* vacant O site in amorphous InGaZnO4, 168-atom model no. 8: HSE06 (relaxed in HSE06) (remark: a learned potential made the glass; not checked against measurements; the RPA puts such levels lower in energy; corrected for the glass's own relaxation) transition level below conduction band (+2/0, between each charge's most stable site) -0.07 eV